| Formula | Space group | Theory | Remark | Result |
|---|---|---|---|---|
| Sc<sub>2</sub>Ir<sub>5</sub>InSi<sub>2</sub> | P4/mbm | r2SCAN | - | density of states at the Fermi level 0.26 per eV per atom |
| Hf<sub>3</sub>Pd<sub>4</sub>P<sub>4</sub> | Pm | r2SCAN | - | DOS at E<sub>F</sub> with SOC 0.09 per eV per atom |
| Y6In2BO | Fm-3m | r2SCAN | - | bulk modulus B 76 GPa |
| KAg<sub>3</sub>F<sub>4</sub> | Pm-3n | r²SCAN shifted to the HSE06 gap | - | refractive index extrapolated to infinite wavelength 1.74; ε<sub>∞</sub> 3.04; refractive index at 589 nm 1.81; direct-transition absorption onset at α = 1 × 10⁴ cm⁻¹ 2.53 eV; calculated onset energy in excess of the band gap E<sub>g</sub> 0.59 eV; direct-transition absorption onset at α = 10 × 10⁴ cm⁻¹ 4.83 eV |
| MgPtGa<sub>5</sub> | P4/mmm | r2SCAN | - | bulk modulus B 84 GPa |
| Tl2Cr3Se6 | C2/m | r2SCAN | - | orbital-resolved DOS at E<sub>F</sub> for Tl 6s (eV⁻¹ per Tl atom) 0.090; orbital-resolved DOS at E<sub>F</sub> for Tl 6p (eV⁻¹ per Tl atom) 0.019; orbital-resolved DOS at E<sub>F</sub> for Cr 3d (eV⁻¹ per Cr atom) 0.16; orbital-resolved DOS at E<sub>F</sub> for Se 4p (eV⁻¹ per Se atom) 0.39 |
| Ba<sub>2</sub>InGe<sub>3</sub> | Cm | r2SCAN | - | second-order elastic constant C<sub>46</sub> -4.0 GPa |
| C<sub>2</sub>N<sub>3</sub>S<sub>3</sub> | P2<sub>1</sub>/c | r²SCAN+rVV10 | - | magnetization M 0.0 Bohr magnetons per atom |
| NbPt<sub>12</sub>Al<sub>3</sub> | P4/mmm | r2SCAN | - | unscreened Drude plasma energy 2.88 eV; unscreened plasma energy (minimum over polarisation directions) 2.57 eV; opaque-surface solar absorptance α<sub>sol</sub> 41 %; T<sub>vis</sub> of a 10 nm film 10 %; hyperbolic bandwidth 0.00 eV; absorptive part ε<sub>2</sub> of the interband dielectric function averaged from 800 to 2500 nm 32 |
| Y<sub>4</sub>AsTe<sub>3</sub> | Cmmm | r²SCAN+rVV10 | metallic, and in good metals electrons carry most of the heat | electronic part of the thermal conductivity (WF law, r2SCAN, 300 K) 17 W/(m K); B/G 1.80; longitudinal sound velocity v<sub>L</sub> 4.45 km s⁻¹; transverse sound velocity 2.51 km s⁻¹; mean acoustic wave velocity 2.80 km s⁻¹; Debye temperature θ<sub>D</sub> 274 K; minimum phonon thermal conductivity 0.57 W/(m K) |
| BaHg<sub>2</sub>F<sub>8</sub> | C2 | r²SCAN shifted to the HSE06 gap | - | calculated onset energy in excess of the band gap E<sub>g</sub> 0.08 eV; direct-transition absorption onset at α = 10 × 10⁴ cm⁻¹ 2.33 eV; direct contribution to the absorption coefficient at 589 nm 0.00 per μm; ideal solar conversion efficiency of a 0.5 micron thick PV cell without phonon-assisted absorption 6.5 % |
| AgGa<sub>4</sub>Se<sub>7</sub> | Pmn2<sub>1</sub> | r²SCAN+rVV10 | - | magnetization M 0.1 Bohr magnetons per atom |